| compound | symmetry | case | method | remark | log₁₀(N$_{vac}$/N$_{host}$) for a trapped N fraction of 0.5 at T = 100 °C | log₁₀(N$_{vac}$/N$_{host}$) for a trapped N fraction of 0.5 at T = 400 °C | log₁₀(N$_{vac}$/N$_{host}$) for a trapped N fraction of 0.5 at T = 800 °C |
|---|---|---|---|---|---|---|---|
| hexagonal B2 Ti1 | P6/mmm | V_B–N complex | r2SCAN+rVV10 on rescaled r2SCAN geometries | not checked against measurements | -67.9 | -37.6 | -23.5 |